Calculated properties

## HCOOH adsorbed on F-precovered Rh(111) with 9.9 F atoms per nm², simulation cell of 1.01 nm² in the surface plane
r2SCAN+rVV10//rev-vdW-DF2 results
remark: the same calculation in rev-vdW-DF2 missed its lab check on clean surfaces; the slab's lower magnetic state isn't used
chemisorption or physisorption energy (negative if bound): -1.67 eV

## MoCp2Cl2 adsorbed on Mo(110) precovered with 14.3 Zn per nm², 1.75 nm² cell
rev-vdW-DF2 results
remark: this method missed its lab check on clean surfaces
chemisorption or physisorption energy (negative if bound): -1.22 eV

## BH$_2$OC(CF$_3$)(CHC(CF$_3$)(O))(ads) on Ir(100)
RPBE//rev-vdW-DF2 results
remark: the same calculation in rev-vdW-DF2 missed its lab check; a lower, chelated state may have been missed; some starts fell apart, so it may be short-lived
chemisorption or physisorption energy (negative if bound): 0.46 eV
formation energy relative to BH$_3$(g), H$_2$O(g), CH$_4$(g), HF(g) and H$_2$(g): 10.50 eV

## HCHO* on CO-precovered Ru(0001), 9.8 CO nm⁻², simulation cell of 1.02 nm² in the surface plane
r2SCAN+rVV10//rev-vdW-DF2 results
remark: the same calculation in rev-vdW-DF2 missed its lab check on clean surfaces
chemisorption or physisorption energy (negative if bound): -1.29 eV
E$_{ads}$ − E$_{ads}$(clean surface), positive if weaker: 0.32 eV